Q: What does rVV10 give for a sheet of ScOI (C2/m) (2 layers)?
A: The ionization potential is 5.85 eV.

Q: What does PET-OMat-S (machine-learned potential) give for the tetragonal CaPt3P (100) surface (I4mm) (4.0 Å thin film)?
A: The surface energy is 1.00 J/m².

Task: estimate the GAM result for cubic YScIrNi (F-43m).
Answer: density of states within about 0.4 eV of the Fermi level 0.601 states/eV per atom

Q: What does DFT (LDA) give for tetragonal Cs2InCrI2Cl4 (I4/mmm)?
A: The net moment is 0.30 μB per atom.

Task: estimate the DFT (r2SCAN) result for rhombohedral GeHfO3 (R3m).
Answer: mean electron mass 0.65 electron masses

Q: What does DFT (r2SCAN) give for trigonal Li2TeF6 (P-31m)?
A: The elastic Debye temperature is 427.1 K.

Q: What does hybrid DFT (HSE06) give for the monoclinic LaScNiS3 (010) surface (P21/m) (9.3 Å thin film)?
A: The theoretical smallest direct gap is 0.248 eV.

Q: What does DFT (PBEsol) give for Pt substituting for Ir in K2NaIrH6 (Fm-3m) (1 in 4)?
A: The substitution energy is 0.68 eV.

Q: What does hybrid DFT (HSE06) give for the neutral H interstitial in tetragonal RuPt4 (I4/m) (cell size N_atoms = 30)?
A: The density of states within about 0.4 eV of the Fermi level is 0.875 states/eV per atom.

Task: estimate the DFT (r2SCAN) result for Ga4Al3As7 (R3).
Answer: lattice constant a 10.61 Å and lattice constant c 9.825 Å

Q: What does r²SCAN+SOC give for a neutral In-site vacancy (site 4 of 5) in tetragonal Ba2AgIn7 (P-4m2) (30-atom supercell, referenced to the pure elements) (remark: doubtful: it includes the strain energy of another functional's geometry)?
A: The defect formation energy is 1.03 eV.

Q: What does DFT (PBEsol) give for tetragonal Ti4MoIr5 (P4/mmm)?
A: The bulk modulus is 265 GPa.